DFT results

When a (110)-oriented Y₂ZnIn surface (P4/mmm, #123) (slab thickness = 5.1 Å) is calculated with EV93, the WF is 3.11 eV. We ran r²SCAN+rVV10 on a (0001)-oriented Fe₂Co₂Ge surface (R-3m, #166) (slab thickness = 12.4 Å) and found that its WF is 4.12 eV. When the (100) surface of ZrCoPt2 (I4/mmm) (5.8 Å film) is calculated with PBEsol+DMFT, the largest persistent d-electron local moment in the paramagnet is 1.871 μB and the largest instantaneous d-shell magnetic moment is 1.974 μB. When a neutral Al monovacancy (V(Al)) (site 1 of 3) in Al₆PAs₅ (P-4m2, #115) (48-atom cell, μi = μi(pure element)) is calculated with HSE06 (remark: doubtful: it includes the strain energy of another functional's geometry), the defect formation energy is 5.44 eV. We ran r2SCAN on a neutral S interstitial (Sᵢ) in BeY₃CrS₇ (P6₃, #173) (supercell of 24 atoms) (remark: not the ground state) and found that its maximum host-atom displacement is 0.727 Å. We ran PBEsol on a (010)-oriented ordered Cd₀.₂Zn₀.₈S₀.₄Te₀.₆ surface (Cm, #8) (slab thickness = 4.2 Å) and found that its calculated Eg is 2.45 eV. When the (010) surface of HgZn4S2Te3 (Cm) (4.1 Å film) is calculated with PET-OMat-S (machine-learned potential), the surface energy σ is 0.14 J m⁻². We ran r²SCAN+SOC on ordered Zr₀.₄Ti₀.₆C (R-3m, #166) and found that its DOS within ~0.4 eV of EF is 0.143 states/eV per atom. We ran PBEsol on Ba₄Cu₃AuAs₄ (Imm2, #44) and found that its E_form is -0.80 eV/atom. We ran HISS on a (11-20)-oriented CaAuAs surface (P6₃mc, #186) (slab thickness = 8.8 Å) and found that its ionization potential (IP) is 4.62 eV. We ran MACE-MPA-0 (machine-learned potential) on the (010) surface of CoPTe (Pca21) (17.4 Å film) and found that its surface energy σ is 0.46 J m⁻². When a (001)-oriented In₂BiTe surface (Cmcm, #63) (slab thickness = 15.3 Å) is calculated with r2SCAN, the surface energy σ is 0.23 J m⁻². When As on the Se site (As(Se)) (site 4 of 4) in TaW₃Se₈ (Imm2, #44) (on 1 of 16 sublattice sites) is calculated with r²SCAN+D3(BJ), the DOS within ~0.4 eV of EF is 0.268 states/eV per atom. We ran HSE06 on Sn on the Ga site (Sn(Ga)) (site 2 of 2) in ordered In₀.₆Ga₀.₄P₀.₈As₀.₂ (Cm, #8) (on 1 of 6 sublattice sites) (remark: doubtful: it includes the strain energy of another functional's geometry) and found that its substitution energy is 1.89 eV. We ran r2SCAN on a (001)-oriented K₂NiF₄ surface (I4/mmm, #139) (slab thickness = 13.0 Å) (remark: not the ground state) and found that its ionization potential (IP) is 4.39 eV. We ran GW (G0W0@r²SCAN) on a (101)-oriented RbSrCl₂Br surface (P4/mbm, #127) (slab thickness = 7.0 Å) (remark: doubtful: the cells may differ in a second way, such as a distortion that only some of them made, so their differences needn't come from the stated change) and found that its calculated lowest direct band-gap energy E_dir is 7.625 eV.